Calculated properties

Crystal & Space group & Case & Theory & Calculated E$_{gap}$ [eV] \\
\hline
Sc4PtAu2Zn & R-3m & (11-20) surface, 11.7 Å film & HSE06 hybrid DFT & 0.00 \\
FeHf$_2$In & P4/mmm & (1 1 0) surface, 8.6 Å thick film & WC & 0.00 \\
Ag2BiSbSe4 & Imma & (110) surface, 5.7 Å film & GGA-PBEsol & 0.88 \\
MgCdZn2O4 & I-4m2 & - & HSE06 hybrid DFT & 1.83 \\
Al$_4$NiZn & I4$_1$/amd & (1 1 0) surface, 6.1 Å thick film & HSE06 hybrid DFT & 0.00 \\
Al$_2$Ba$_3$Sn$_2$ & Immm & (1 0 0) surface, 11.4 Å thick film & HSE06 hybrid DFT & 0.00 \\
Ca$_8$Mg$_2$Rh & - & (001) slab, slab thickness of about 13 Å, surface indexed in the ordered cell & HSE06 hybrid DFT & 0.00 \\
sodium aluminum tetrafluoride & Cmcm & (1 1 0) surface, 7.1 Å thick film & HSE06 hybrid DFT & 8.45 \\